Calculated properties

amorphous InGaZnO4 of low density (5.24 g/cm³), Ga atom (bonded to 5 O; 3.09 Å from the defect) at interstitial H (charge -1; as H on metal; nearest metals Ga at 1.6 Å, In at 2.0 Å, Ga at 2.9 Å, Ga at 3.1 Å and Ga at 3.1 Å) by DFT (r2SCAN) (remark: such values missed their lab check; a learned potential made the glass; usually not the lowest form at this charge) → quadrupole coupling C_Q of ⁷¹Ga 17.2 MHz, field-gradient asymmetry η 0.62